Computed values

[r²SCAN] RbTi5Se8 in C2/m, neutral Se vacancy (site 1 of 4), 28-atom cell: mean outward relaxation of the nearest neighbours around the defect = 0.258 Å, largest atomic shift in the host crystal = 0.383 Å
[WC] Cu₂SiSeTe₂ (110) surface in #36, 12.1-Å-thick slab: CBM depth below vacuum = 4.50 eV
[r²SCAN] Y₂ZnAl in #123: electronic density of states near the Fermi level (within about 0.4 eV) = 0.563 states/eV per atom
[r²SCAN+rVV10] YTaIr2Sb2 in Pmn21: electron band mass = 0.72 m₀
[r²SCAN] WTi₃Mo₂C₆ (100) surface in #12, 4.6-Å-thick slab: electronic density of states near the Fermi level (within about 0.2 eV) = 0.513 states/eV per atom
[r²SCAN] Na₂AgAsS₄ in #31: cell volume per atom = 24.8 Å³ per atom
[r²SCAN] Al₄PAsSb₂ in #38: cell length a = 4.150 Å, lattice parameter b = 8.300 Å, c-axis lattice parameter = 11.77 Å
[SCAN+rVV10] Mo₄ReS₉Te in #8: electronic density of states near the Fermi level (within about 0.4 eV) = 0.393 states/eV per atom, spin polarization ratio near the Fermi energy = 4.58 %, highest spin moment of any atom = 0.417 Bohr magnetons
[PBEsol+DMFT] MnRu5Al10 in I4mm: max. long-lived d moment (PM state) = 1.900 Bohr magnetons, largest unscreened (instantaneous) d-shell local moment = 2.501 Bohr magnetons, quasiparticle mass enhancement factor m*/m_b = 2.785
[rVV10] Nb2Mo2O11 in R-3m: formation energy per atom = -2.45 eV per atom
[vdW-DF-cx] Ag2Cu3 in I4/mmm: electronic density of states near the Fermi level (within about 0.2 eV) = 0.288 states/eV per atom
[HISS+SOC] RhTeBr in #12, 2D sheet, 3-layer slab: electron band mass = 0.36 m₀
[BLYP+D3(BJ)] MgCdTe₂ (110) surface in #26, 7.9-Å-thick slab: computed min. direct gap = 2.066 eV
[TASK] SnHfSe₃ in #11: hole eff. mass (directional harmonic avg.) = 0.359 m₀
[GGA-PBEsol] Y8Bi2Te3S3 in C2/m: cell volume per atom = 25.9 Å³ per atom
[GGA-PBEsol] Rh₃Pd in #123, Ir(Rh) (next to 12 Rh), on 1 of 24 sublattice sites: substitution energy = -0.18 eV